Task: estimate the r2SCAN-D4/SMD//B3LYP-D4 with no outer waters result for the aqueous conversion of [Hf(H3SiO4)(OH)3(H2O)2] (distorted octahedral, singlet, ligand bound by 1 O, protonated at O ×3) to [Hf(H3SiO4)(OH)3(H2O)] (trigonal bipyramidal, singlet, ligand bound by 1 O, protonated at O ×3) (balanced by liquid water; ligand, in any protonation state: silicate) (remark: not checked against measurements).
Answer: standard Gibbs energy change at 25 °C 11.8 kJ/mol

Q: What does optB88-vdW//rev-vdW-DF2 give for an adlayer of dmpd on Ru(10-11) (0.93 nm² cell, dmpd: 2,4-dimethylpentadienyl) (remark: not checked against measurements)?
A: The average formation energy per adsorbed species at 1.1 per square nanometre, relative to CH4 and H2 in the gas phase is 3.89 eV and the average formation energy per adsorbed species at 2.2 per square nanometre, relative to CH4 and H2 in the gas phase is 4.40 eV.

Task: estimate the optB88-vdW//rev-vdW-DF2 result for the reaction Ir(CH2CHCH2)(CO)3(g) → Ir(s) + CH2CCH2(g) + 3 CO(g) + 1/2 H2(g) (remark: this method missed its lab check, putting depositions too far uphill).
Answer: electronic energy of reaction 3.16 eV, ΔG_rxn (200 °C, each gas at 1 bar) 0.46 eV, ΔG_rxn (300 °C, each gas at 1 bar) -0.03 eV and ΔG_rxn (400 °C, each gas at 1 bar) -0.52 eV

Q: What does LAK on r2SCAN geometries give for a Zn atom (bonded to 5 O; to 4 O without the defect; 2.65 Å from the defect) at interstitial H (charge +1; as a hydroxyl; nearest metals Zn at 2.5 Å, Zn at 2.6 Å, In at 2.7 Å, In at 2.8 Å and Ga at 2.9 Å) in amorphous In-Ga-Zn-O (In:Ga:Zn = 1:1:2) (remark: such values missed their lab check; a learned potential made the glass; includes a lasting rearrangement of the glass)?
A: The ⁶⁷Zn quadrupolar coupling constant C_Q is -31.3 MHz.